Al1 Bi1 Pd6 (Amm2, orthorhombic) by DFT (r2SCAN) → energy of formation -0.44 eV per atom
Al3 As3 Ga5 N5 (Pm, monoclinic) by DFT (r2SCAN) → energy of formation -0.08 eV per atom
KZnCl3 (Pm-3m) by DFT (PBEsol) → energy of formation -1.47 eV per atom
Ag3AuZn (C2/c) by optPBE-vdW (remark: doubtful: it includes the strain energy of another functional's geometry) → energy of formation -0.05 eV per atom
C4 Mo1 Nb2 Ta1 (P$\bar{1}$, triclinic), P-1 order by DFT (PBEsol) → energy of formation -0.48 eV per atom
Ag1 Cu2 Ga4 Ir1 (P3m1, trigonal) by SCAN (remark: doubtful: it includes the strain energy of another functional's geometry) → energy of formation -0.18 eV per atom
Cr2 Fe1 N1 (P6$_{3}$/mmc, hexagonal) by TM → energy of formation -0.06 eV per atom
Ag1 Au1 Ba2 F2 Te2 (P$\bar{4}$m2, tetragonal) by SevenNet-l3i5 (machine-learned potential) → energy of formation -1.97 eV per atom
Cu1 Hg1 In1 Te3 (Cm, monoclinic) by MACE-MPA-0 (machine-learned potential) → energy of formation -0.26 eV per atom
As1 Be1 Na1 (P4/nmm, tetragonal) by hybrid DFT (HSE06) → energy of formation -0.48 eV per atom
Ca1 La2 O6 Rh1 (R$\bar{3}$, rhombohedral) by DFT (r2SCAN) → energy of formation -2.78 eV per atom
Ca1 Cu4 Mg1 P4 Sr2 (C2/m, monoclinic) by BEEF-vdW (remark: doubtful: it includes the strain energy of another functional's geometry) → energy of formation -0.72 eV per atom
BaAlSiF (P4/nmm) by DFT-LDA → energy of formation -1.85 eV per atom
ScInGa2O6 (Imm2) by hybrid DFT (HSE06) → energy of formation -2.31 eV per atom
C2 Ga2 V1 Zr3 (P$\bar{3}$m1, trigonal) by OFR2 (remark: doubtful: it includes the strain energy of another functional's geometry) → energy of formation -0.71 eV per atom
Cu1 O4 Sn1 Zn2 (Imm2, orthorhombic) by DFT-LDA (remark: doubtful: it includes the strain energy of another functional's geometry) → energy of formation -1.13 eV per atom